DFT results

Crystal; Space group; System; Functional; Remark; Result
4H-SiC; P63mc; point defect La_C, 4H phase, off-center La_C(h) in the -1 charge state; r²SCAN + T-matrix; "not checked against measurements; the defect's scattering is probably a little low; a charged defect's resonance can depend on the cell's size"; lowest phonon scattering resonance frequency (sharp or broad) from phase-shift analysis 3.4 THz
Ga2O3 (amorphous); -; reaction Ga-O + HF → Ga-F + H-O of one molecule with one Ga-O bond, one representative bond, d(Ga–O) = 1.84 Å, forming ∠Ga–O–Ga = 99° and 129°, attacked Ga bound to 5 O, leaving O to 3 Ga; PBE0-D3(BJ) on r²SCAN+rVV10 geometries; "barely checked against measurements; a learned potential made the glass; other bonds change too; probably about 0.2 eV too low, to judge by coupled cluster on molecules; the search is unsure in glasses with a metal; the attacked bond doesn't fully break"; "reaction barrier measured from the free molecule and the empty glass 0.86 eV; E_act with respect to the molecule's most favorable state next to the bond 1.48 eV"
rutile GeO2; P42/mnm; Tc on Ge's site, charge +2, spin 1/2, about D2h symmetry, nucleus: O with 3 Ge at 1.88 to 1.93 Å, 3.33 Å from the atom with the most spin, mean of 4 alike; DD-PBE0 on HSE06 geometries; -; "¹⁷O hyperfine coupling (Axx + Ayy + Azz)/3 -0.47 MHz; axial component of the ¹⁷O hyperfine tensor, (A∥ − A_iso)/2 -0.27 MHz; oxygen-17 quadrupole coupling constant (QCC) 7.84 MHz; spin density integrated over the atom's Voronoi cell 0.000 electrons"
surface reaction CH2CHCH2* → CH2CHCH* + H* on nickel-terminated δ-Ni2Si(100) (axes b < a < c) precovered with 11.5 silicon atoms/nm²; -; simulation cell of 1.05 nm² in the surface plane; harmonic transition-state theory on RPBE//rev-vdW-DF2; "the surface itself rearranges; the barrier may be too high, as the path starts above the reactants' lowest state"; "log₁₀ of the forward rate constant kf (s⁻¹) at 200 °C -0.1; log₁₀ of the forward rate constant kf (s⁻¹) at 300 °C 2.3; log₁₀ of the forward rate constant kf (s⁻¹) at 400 °C 4.1"
AlSb; F-43m; recoiling Sb atom, primary knock-on atom with 4 bonds to Al, given 17.2 eV of kinetic energy along [-0.2 -1 -0.57], 29° from head-on with a bonded neighbor, aimed 1.3 Å wide of the Al atom 2.3 Å ahead, one 144-atom simulation at 0 K; r²SCAN molecular dynamics; -; "distance between the recoiling atom and its original site 859.94 fs into the recoil 1.02 angstrom; distance between the recoiling atom and its original site 1293.34 fs into the recoil 0.38 angstrom"
TiRu; Pm-3m; point defect Hf_Ti, rich limits from the elemental reference phases or the onset of spontaneous vacancy formation, neglecting secondary compound phases; PBEsol on r²SCAN geometries; not checked against measurements; "heat of solution of bulk hafnium at the Ru-rich limit -1.23 eV; heat of solution of bulk hafnium at the Ti-rich limit 0.28 eV"
amorphous In-Ga-Zn oxide (In:Ga:Zn = 5:1:3); -; "O atom (of a hydroxyl; neighbours In at 2.21 Å (which has 6 O), In at 2.24 Å (5 O), In at 2.37 Å (6 O); H at 0.992 Å; 0.99 Å from the defect) at interstitial H (charge +1; as a hydroxyl; nearest metals Ga at 2.5 Å, In at 2.6 Å, In at 2.6 Å, In at 2.9 Å and In at 3.1 Å), 1 eV broadening, energy scale calibrated to ZnO's measured peak"; r²SCAN with half a core hole; "not checked against measurements; a learned potential made the glass"; "maximum cross-section σ_max of the 1st of 3 O K-edge absorption peaks 0.94 Mb; σ_abs at O K-edge peak 2 of 3 1.32 Mb; σ_abs at the 3rd of 3 O K-edge peaks 0.49 Mb"
CH2OH adsorbed on Al-terminated D023-ZrAl3(110); -; -; rev-vdW-DF2; this method missed its lab check; ΔEf (vs. CH4(g), H2O(g), H2(g)) 0.57 eV